Simulation summary

When the (010) surface of triclinic Pt7Cu4 (space group #2) (13.8 Å thin film) is calculated with DFT (PBEsol), the γ_surf is 2.2 J m⁻². We ran DFT (r2SCAN) on orthorhombic MgHf2O5 (space group #63) and found that its theoretical E_g^dir is 5.512 eV.